Calculated properties

Q: What does r²SCAN give for AgBiSb2Te4 (I4/mmm, #139)?
A: The mean density of states in a window of roughly ±0.4 eV centred on EF is 0.463 states/eV per atom.

Q: What does DSH give for Y6UO12 (R-3, #148)?
A: The theoretical maximum gap around the Fermi energy is 5.279 eV and the theoretical HOMO-LUMO energy gap ΔEHL is 5.279 eV.

Q: What does LDA give for the Si_{Al} defect (site 2 of 3) in Al2S3 (R-3, #148) (1 out of 16)?
A: The theoretical maximum gap around the Fermi energy is 1.438 eV and the theoretical HOMO-LUMO energy gap ΔEHL is 0.000 eV.
When undoped Al2S3 (α, P61) is measured, the band gap is 4.1 eV (300 K).

Task: estimate the r²SCAN result for neutral vanadium on the Ta site in TaVO5 (P4/nmm, #129) (relative to the pure elements, supercell of 28 atoms) (remark: doubtful: it includes the strain energy of another functional's geometry).
Answer: ΔEf 2.78 eV

Q: What does PET-OMat-S (machine-learned potential) give for a (010) slab of Co4PdNi3 (C2/m, #12) (d_slab = 3.8 Å)?
A: The surface energy is 2.22 J m-2.

Task: estimate the GGA-PBEsol result for a (001) slab of Ti8C2N (C2/m, #12) (d_slab = 9.0 Å).
Answer: work function Φ 4.34 eV

Q: What does r2SCAN+D3(BJ) give for the Sc_{W} defect (site 2 of 2) in ordered NbWS3.5Te0.5 (P3m1, #156) (1 out of 6)?
A: The lattice constant a is 3.327 Å, the length of lattice vector c is 24.85 Å, the average of the 6 shortest interatomic distances from the doping site is 2.562 Å and the per-atom volume change ΔV/V0 is 2.110 %.

Q: What does HSE give for the Ta_{W} defect in WMo2Cr (P4mm, #99) (1 out of 8)?
A: The mean density of states in a window of roughly ±0.4 eV centred on EF is 0.387 states/eV per atom.

Q: What does r²SCAN give for the Ir_{Sc}⁰ defect (next to 4 Ir, 4 Pd and 6 Sc) in Sc4IrPd3 (P4/mmm, #123) (cell size N_atoms = 32)?
A: The average outward movement of the atoms coordinating the defect site is -0.025 Å and the greatest distance moved by any host atom is 0.481 Å.

Task: estimate the SCAN+rVV10 result for a (010) slab of MgCdHgTe3 (Cm, #8) (d_slab = 9.2 Å).
Answer: electron affinity (EA) 3.90 eV

Q: What does mBJ give for LaYSn2Sb2O12 (P31m, #157)?
A: The theoretical band gap is 3.55 eV.

Q: What does HSE give for a (100) slab of TiPdAu (I4mm, #107) (d_slab = 8.3 Å)?
A: The work function Φ is 4.19 eV.

Task: estimate the HSE result for the V_{In}⁰ defect in Au2Zn2In (P4/mbm, #127) (cell size N_atoms = 30).
Answer: mean density of states in a window of roughly ±0.4 eV centred on EF 0.257 states/eV per atom

Task: estimate the GGA-PBEsol result for the Sb_{Y} defect (site 3 of 4) in Ba3Y4O9 (R3, #146) (1 out of 8).
Answer: lattice constant a 6.066 Å, length of lattice vector c 25.40 Å, average of the 6 shortest interatomic distances from the doping site 2.459 Å and per-atom volume change ΔV/V0 1.069 %

Q: What does HSE give for 2H-WSe2 (P63/mmc, #194)?
A: The theoretical maximum gap around the Fermi energy is 1.513 eV and the theoretical HOMO-LUMO energy gap ΔEHL is 1.513 eV.
Measurements on it find a band gap of 1.2 eV (2H, bulk, indirect).

Task: estimate the GGA-PBEsol result for a (100) slab of Fr2MoOCl5 (I4mm, #107) (d_slab = 3.6 Å).
Answer: surface energy 0.12 J m-2

Task: estimate the PET-MAD-S 1.6 (machine-learned potential) result for Sn substituting for Sb in CaCuSb (P63/mmc) (1 in 8).
Answer: substitution energy 1.17 eV

Q: What does PBE0 give for a neutral Se-on-S antisite (site 1 of 6) in Cd4Hg3S6Se (R3m) (42-atom cell)?
A: The theoretical HOMO-LUMO energy gap ΔEHL is 1.299 eV.

Q: What does HSE give for a (10-10) slab of HfRhGe (P-62m, #189) (d_slab = 5.7 Å) (remark: doubtful: it includes the strain energy of another functional's geometry)?
A: The surface energy is 2.50 J m-2.

Q: What does HSE give for AuAg2GeSe4 (I-4, #82)?
A: The mean density of states in a window of roughly ±0.4 eV centred on EF is 0.477 states/eV per atom.

Task: estimate the MS-PBEl result for the (110) surface of MoIr2Al (P4/mmm) (6.0 Å film).
Answer: mean density of states in a window of roughly ±0.2 eV centred on EF 0.888 states/eV per atom

Q: What does SevenNet-0 (machine-learned potential) give for ThCr2Si2-type NdCo2P2?
A: The heat of formation is -1.00 eV atom⁻¹.

Task: estimate the MACE-MPA-0 (machine-learned potential) result for V3Nb2Cr2 (C2/m, #12).
Answer: G_VRH 41.27 GPa, E_Hill 115.6 GPa, frequency of the highest optical mode at Γ in the computed cell 281.3 cm^-1, ν_VRH 0.401, polycrystalline P-wave velocity 5.830 km s⁻¹ and transverse elastic wave velocity in the polycrystal 2.370 km s⁻¹

Q: What does GGA-PBEsol give for a (010) slab of Ca3Mg2In3 (Immm, #71) (d_slab = 12.3 Å)?
A: The mean density of states in a window of roughly ±0.2 eV centred on EF is 0.635 states/eV per atom.

Task: estimate the GGA-PBEsol result for CsVCl6 (F-43m, #216).
Answer: K0 6 GPa

Task: estimate the GGA-PBEsol result for a (001) slab of GeTe2 (C2/c, #15) (d_slab = 14.4 Å).
Answer: E_vac − E_VBM 5.17 eV

Q: What does GGA-PBEsol give for Cd substituting for Ga in Ga2Se2Te (I41md) (1 in 12)?
A: The theoretical maximum gap around the Fermi energy is 1.468 eV and the theoretical HOMO-LUMO energy gap ΔEHL is 0.000 eV.

Q: What does GGA-PBEsol give for RuRh4Pt4 (I4/mmm) (remark: without LO-TO splitting)?
A: The maximum zone-center phonon frequency (no LO-TO splitting) is 223 cm^-1.

Task: estimate the HSE result for V2AgGa (P21/m, #11).
Answer: mean density of states in a window of roughly ±0.4 eV centred on EF 0.417 states/eV per atom

Task: estimate the HSE result for a (001) slab of Pt8PdCu2 (C2/m, #12) (d_slab = 11.8 Å) (remark: doubtful: it includes the strain energy of another functional's geometry).
Answer: surface energy 1.89 J m-2

Task: estimate the GGA-PBEsol result for a (100) slab of CsGdTe4 (P4/nbm, #125) (d_slab = 10.2 Å).
Answer: surface energy 0.41 J m-2

Task: estimate the PBEsol+DMFT result for the V_{Zr}⁰ defect in CuMnZrS4 (Imma, #74) (cell size N_atoms = 28).
Answer: highest long-lived on-site d-electron moment in the paramagnetic (PM) phase 3.334 μ_B and maximum instantaneous local moment of a d shell 3.553 μ_B